Simulation summary

Compound; Symmetry; System; Method; Remark; Formation energy per atom [eV atom⁻¹]
Ge4Se3Te; Pm; -; rev-vdW-DF2; -; -0.2
Mg2ZnAl; #1; -; r2SCAN; -; 0.0
MoReTe4; #187; -; LAK; doubtful: it includes the strain energy of another functional's geometry; 0.0
Ba2C2Br; #15; -; SevenNet-0 (machine-learned potential); doubtful: it relaxed to a cell whose proportions differ from the given one's by over 8%; -0.9
YCo2Mg3; #191; -; optB86b-vdW; -; 0.1
Co2NiCu2Al5; #8; -; HSE06; doubtful: it includes the strain energy of another functional's geometry; -0.3
Ca2Fe2Pb2C; #12; -; PET-OMat-S (machine-learned potential); -; -0.1
SnGe4Se5; #71; -; r2SCAN; -; -0.2
La5Sn3; #193; -; SevenNet-0 (machine-learned potential); -; -0.7
Cu4Zn5; I4/mmm; -; SOGGA; doubtful: it includes the strain energy of another functional's geometry; -0.1
TaVZr2Se8; P-1; -; rVV10; -; -1.0
TaPtSi; #62; -; vdW-DF-cx; -; -0.7
Ag4Ge; P4/nbm; -; PBEsol+SOC; -; 0.1
GaSeF; #12; -; r2SCAN+D3(BJ); -; -1.6
MgSc2SiO6; #187; -; r2SCAN; -; -3.2
Th4N2Sb2SO; #21; -; HSE06; -; -1.9
Hg2Sn2AsSb3; #5; -; PBEsol; -; 0.0
Ni3Al5; #65; -; BEEF-vdW; doubtful: it includes the strain energy of another functional's geometry; -0.4
LaCoAs; #109; -; PBEsol; -; -0.9
Ca2LaRuO6; #2; -; HSE06; doubtful; -2.5
Pd4Ni; #166; magnetic ordering: ferromagnetic; BEEF-vdW; -; 0.0
silver aluminum selenide; #38; -; HSE06; doubtful: it includes the strain energy of another functional's geometry; -0.6
carbon diselenide; #205; -; PET-OMat-S (machine-learned potential); doubtful: it includes the strain energy of another functional's geometry; 1.5
IrNiGe2Si2; #166; -; TPSS; doubtful: it includes the strain energy of another functional's geometry; -0.2